According to WC, TiCo4Pt [F-43m] (remark: doubtful) has an average DOS within approximately ±0.2 eV of the Fermi level of 1.532 states/eV per atom, a degree of spin polarisation around E_F of -72.98 % and a maximum spin magnetic moment on a single atom of 1.510 μ_B. At the PET-MAD-S 1.6+D3(BJ) (machine-learned potential) level, MgHgZnS3 [P3m1] (remark: without LO-TO splitting) shows a highest Γ-point phonon frequency of 412 cm-1. At the DFT (LDA) level, Rb2ZnSnTe4 [I-42m] (-1.5% [001] uniaxial strain) shows an electron effective mass of 0.32 mₑ. At the DFT-r2SCAN level, a sheet of USbAsO6 (+3% biaxial strain in its plane) (remark: doubtful) shows a valence band maximum below the vacuum level of 6.66 eV. At the DFT-PBEsol level, PtNi3Ge4 [Pm] (+3% [010] uniaxial strain) shows an average DOS within approximately ±0.2 eV of the Fermi level of 0.321 states/eV per atom, an energy difference ΔE with respect to the unstrained lattice of 4.106 meV/atom and a σ_uniaxial (tensile > 0) of 3.067 GPa. According to BLYP, 4H-Ge (remark: without LO-TO splitting) has a highest Γ-point phonon frequency of 256 cm-1. Experiment gives Ge (diamond, Fd-3m) a highest zone-centre phonon of 300.7 cm⁻¹ (single crystal, 298 K, Raman scattering). According to PET-OMat-S (machine-learned potential), In3GaBN5 [R3m] (remark: without LO-TO splitting) has a highest Γ-point phonon frequency of 1114 cm-1. At the SCAN+rVV10 level, Ti2Rh4NiPd [Cmmm] shows an average DOS within approximately ±0.2 eV of the Fermi level of 0.778 states/eV per atom.